Within DFT-PBEsol, matlockite-type BaFCl is found to have a static dielectric constant ε$_0$ of 8.8.